DFT results

A substitutional fluorine impurity at the carbon site complexed with a missing carbon atom in 4H-SiC (space group P63mc) (C_k–C_k site pair, M(q = 0) = 1 μ_B, M(q = -1) = 0 μ_B) was studied in HISS, where its configuration-coordinate difference ΔQ between the q = 0 and q = -1 equilibrium geometries equals 5.02 amu^½ Å and its maximum atomic displacement between charge states 0 and -1 equals 0.82 angstrom.

Sr on Hf's site next to a vacancy of O in monoclinic HfO2 (space group P21/c) (on the O site with 3 Hf neighbours at a mean 2.08 Å, net spin 0 μB at charge +2 and 1 μB at charge +1, in a metastable form at charge +2) was studied in DD-r2SCAN (remark: may be a broken-symmetry spin state; one charge is never the lowest (negative U)), where its configuration-coordinate difference ΔQ between the q = +2 and q = +1 equilibrium geometries equals 5.68 amu^½ Å and its maximum atomic displacement between charge states +2 and +1 equals 0.18 angstrom.